Calculated properties

Calculations on the reaction Ir(C2H4)2(Cp)* → Ir(C2H4)(Cp)* + C2H4* on Ir(111) precovered with 5.0 O per nm² (lateral cell area: 1.61 nm²) with harmonic transition-state theory on optB88-vdW//rev-vdW-DF2 (remark: the same calculation in rev-vdW-DF2 missed its lab check on clean surfaces' barriers; any barrier to entering the layer is left out; may be too fast, as any rise to the separated fragments isn't counted) yield a log₁₀ of the reaction probability per gas-surface collision at 300 °C, without blocking by the layer of -4.4.

Calculations on the decomposition of surface-bound HCOOH to surface-bound COOH and H on Ru(0001) with 5.9 coadsorbed CH<sub>3</sub> per nm² (lateral cell area: 1.02 nm²) with harmonic transition-state theory on r²SCAN+rVV10//rev-vdW-DF2 (remark: the same calculation in rev-vdW-DF2 missed its lab check on clean surfaces' barriers; any barrier to entering the layer is left out) yield a log₁₀ of the reaction probability per gas-surface collision at 300 °C, without blocking by the layer of -0.1.

With harmonic transition-state theory on RPBE//rev-vdW-DF2, we obtain for the reaction Mo(CH2CHCH2)Cp(CO)2* → Mo(CH2CHCH2)Cp(CO)* + CO* on Mo(321) precovered with 6.6 CO per nm² (lateral cell area: 1.67 nm²) (remark: the saddle has no imaginary mode on a rigid slab; any barrier to entering the layer is left out; the saddle is mainly another motion than the bond's breaking; may be too fast, as any rise to the separated fragments isn't counted) a log₁₀ of the reaction probability per gas-surface collision at 300 °C, without blocking by the layer of -3.7.

With harmonic transition-state theory on r²SCAN+rVV10//rev-vdW-DF2, we obtain for the reaction RhCl(CO)2* → RhCl(CO)* + CO* on Rh(111) precovered with 5.0 C2H5 per nm² (1.01 nm² cell) (remark: the same calculation in rev-vdW-DF2 missed its lab check on clean surfaces' barriers; the saddle has no imaginary mode on a rigid slab; the slab's lower magnetic state isn't used; may be too fast, as any rise to the separated fragments isn't counted) a log₁₀ of the reaction probability per gas-surface collision at 300 °C, without blocking by the layer of 0.0.